Simulation summary

compound & space group & case & theory & result \\
\hline
CoPt3 & Pm-3m & Ta substituting for Co, 1 in 8 & AM05 & density of states within about 0.4 eV of the Fermi level 1.375 states/eV per atom; spin polarisation near the Fermi level -44.92 %; largest spin moment on one atom 2.016 μB \\
Au$_{6}$La$_{5}$Sr & C2/m, monoclinic & Au-site Ag (next to 6 Au, 6 La and 2 Sr), 1 out of 18 & GGA-PBEsol & density of states within about 0.4 eV of the Fermi level 0.847 states/eV per atom \\
Pt$_{4}$ThLaSi$_{4}$ & C2/m, monoclinic & Si-site Ga (site 2 of 2), 1 out of 12 & r²SCAN & density of states within about 0.4 eV of the Fermi level 0.468 states/eV per atom \\
Ta$_{2}$ScBa$_{3}$O$_{9}$ & P$\bar{3}$m1, trigonal & - & HSE06 & density of states within about 0.4 eV of the Fermi level 0.180 states/eV per atom \\